| formula | space group | system | method | remark | magnetization M [μ_B/atom] |
|---|---|---|---|---|---|
| Cs5CoSeO2 | P4/mmm | - | MS1 | - | 0.22 |
| Fe<sub>6</sub>GaTl | P4/mmm | - | r²SCAN+SOC | - | 1.93 |
| V<sub>2</sub>FeC<sub>2</sub> | Cmc2<sub>1</sub> | - | MS-B86bl | - | 0.35 |
| VHg | Pm-3m | - | DFT (r2SCAN) | not the ground state | 1.39 |
| BaMoAsO6 | P-31c | - | DFT (r2SCAN) | - | 0.11 |
| CdMnSe<sub>2</sub> | Cm | +1.6% equibiaxial strain in (001) | DFT-PBEsol | - | 0.00 |
| Mn<sub>2</sub>NiIn<sub>3</sub> | P4/mmm | - | PBEsol+SOC | - | 1.00 |
| CoPt<sub>2</sub> | Immm | +−+− spin arrangement | DFT (LDA) | - | 0.00 |
| SrCuCrS3 | Cmcm | spins parallel | hybrid DFT (HSE06) | - | 0.50 |
| Fe<sub>3</sub>N<sub>2</sub> | I4/mmm | AFM stacking of FM (110) layers | vdW-DF | - | 0.00 |
| CoCu | Pm-3m | - | revTPSS | - | 0.80 |
| Y<sub>2</sub>CrPt<sub>3</sub>Si<sub>4</sub> | P-4m2 | - | DFT-PBEsol | - | 0.21 |
| UPd2Ge2 | I4/mmm | - | hybrid DFT (HSE06) | not the ground state | 0.61 |
| Fe<sub>4</sub>Co<sub>3</sub>NiB<sub>4</sub> | Amm2 | - | vdW-DF-cx | - | 0.84 |
| MnFe<sub>3</sub>Ni<sub>12</sub> | P4/mmm | -0.5% uniaxial deformation along [110] | DFT (r2SCAN) | - | 1.34 |
| EuCu<sub>2</sub>Si<sub>2</sub> | I4/mmm | P = 16 GPa | PBEsol+U | - | 1.27 |
| TiNb<sub>2</sub>CrN<sub>4</sub> | R3m | - | DFT (r2SCAN) | - | 0.26 |
| PdAu<sub>2</sub>Fe<sub>4</sub> | Cmmm | - | MS-B86bl | - | 1.67 |
| CoPtCu<sub>2</sub>Al<sub>4</sub> | P4mm | - | hybrid DFT (HSE06) | - | 0.15 |
| UAuAs<sub>2</sub> | P4/nmm | - | hybrid DFT (HSE06) | - | 0.56 |
| CaCo2O3 | Cmmm | - | DFT (r2SCAN) | - | 0.78 |
| Mn2RhSe4 | C2/m | spins up-up-down | vdW-DF-cx | - | 0.25 |
| TiWRuCo<sub>3</sub> | R3m | - | DFT (r2SCAN) | - | 0.91 |
| SmHO<sub>2</sub> | P2<sub>1</sub>/m | - | DFT-PBEsol | - | 1.25 |